Within HSE06-D3(BJ)//r2SCAN+rVV10 with a ωB97M-V cluster correction, the etch step (*Si)3Si(CH3) + HF(g) → (*Si)3SiF + CH4(g) (HF replacing CH3) on Si(111), with one CH3 on each top Si atom (1.15 nm² cell) (remark: not checked against measurements) is found to have an adsorption energy before reaction (negative if bound) of -0.12 eV, a reaction energy (from the separated reactants to the separated products) of -1.37 eV, a reaction energy (from the separated reactants to the adsorbed products, before desorption) of -1.48 eV and a desorption energy of the gaseous product of 0.11 eV.